Computed values

With ωB97M-V//ωB97X-D3(BJ), we obtain for the gas-phase fragmentation of the loose ion–neutral complex GaCl3(NH3)⁻ to Cl⁻ + GaCl2(NH3) (remark: not checked against measurements) an energy change on dissociation at 0 K of 1.79 eV. With ωB97M-V//ωB97X-D3(BJ), we obtain for the gas-phase release of a singly charged fluorine cation from BF(NH2)2⁺ to form B(NH2)2 (remark: not checked against measurements) an energy change on dissociation at 0 K of 15.05 eV.